Simulation summary

r2SCAN predicts that O incorporated on As or P sites at the In0.5Al0.5As/InP(001) heterojunction interface (2D concentration of 1.43×10¹⁴ atoms per cm²) has an energy change on moving the impurity from the main interface site to the P site in the bulk of InP of 0.31 eV, an energy at the P site in the sixth atomic layer of InP relative to the main interface site of 0.31 eV, an energy with respect to the main interfacial site when substituting for phosphorus in the fourth atomic layer of InP of 0.30 eV, an energy change on moving the impurity from the main interface site to the P site in the second atomic layer of InP of 0.30 eV, an energy change on moving the impurity from the main interface site to the As site in the first atomic layer of In0.5Al0.5As of 0.00 eV and an energy change on moving the impurity from the main interface site to the As site in the bulk of In0.5Al0.5As of -0.46 eV.